[r2SCAN with HSE06 band edges] trigonal O6SnTi2 (space group No. 162), Sn vacancy (VSn), at the defect's most favorable μ limit (remark: further charges may be stable): formation energy ΔEf with the Fermi level at the center of the bandgap = 4.49 eV
[HSE06] Si, K_i migration, diamond-cubic, +1 charge state: 3D migration barrier = 1.51 eV
[r2SCAN+rVV10 with HSE06 band edges] rhombohedral Ag3SSe3V (space group No. 160), vanadium vacancy (Vac_V): (1+/1−) charge transition level above the VBM = 0.45 eV, (1+/1−) charge transition level below the CBM = 1.10 eV, (1−/2−) charge transition level above the VBM = 1.05 eV, (1−/2−) charge transition level below the CBM = 0.50 eV
[HSE06] orthorhombic CdSe4Zn3 (space group No. 38), Gd on the Cd site (GdCd) (remark: 4f levels left out): (1+/0) charge transition level above the VBM = 2.01 eV, (1+/0) charge transition level below the CBM = 0.02 eV
[r2SCAN] rhombohedral O12Sc6W (space group No. 148), neutral Sc vacancy (VSc), in the scandium-rich limit: formation energy of the unrelaxed defect = 15.49 eV, change in net magnetic moment = 1 μ_B
[r2SCAN] cubic Al3InP4(210) slab (space group No. 215), outermost layer In (out of InAl), subsurface P, a half-occupied layer of Al and P, from the bulk band edges: ionisation energy = 5.2 eV
[r2SCAN] tetragonal Mg4Sr3Y(101) slab (space group No. 123), outermost layer a half-occupied layer of Y, subsurface Mg: shift of the outer Y atoms toward the vacuum, relative to the slab midplane = -0.44 angstrom
[r2SCAN+rVV10] hexagonal Mo2SSe3(0001) slab (space group No. 187), outermost layer Se, subsurface Mo, Se, Se, Mo, Se and Se, from the bulk band edges: EA = 4.8 eV
[r2SCAN+rVV10 with HSE06 band edges] HgInAsSe (space group R3m), N on Se's site, in the growth that favours it most: formation energy E_f of the defect with charge +1 for a Fermi level at the top of the valence band = 4.30 eV, formation energy E_f of the defect with charge 0 for a Fermi level at the top of the valence band = 3.56 eV, formation energy E_f of the defect with charge -1 for a Fermi level at the top of the valence band = 3.59 eV
[HSE06] 2H-WS2 (space group P63/mmc), C on S's site next to O on S's site (remark: C_S–O_S(0) has its parts in two layers; C_S–O_S(-1) has its parts in two layers): (0/1−) charge transition level above the VBM = 0.56 eV, (0/1−) charge transition level below the CBM = 0.95 eV
[HSE06] cubic perovskite CsHgF3 (space group Pm-3m), (110) surface, ending in half a plane of F over CsHgF, from the bulk band edges: EA = 5.2 eV
[r2SCAN+rVV10] 2H-Te2W (space group No. 194), small hole polaron (remark: no self-trapped carrier was found): trapping energy E_trap = 0.00 eV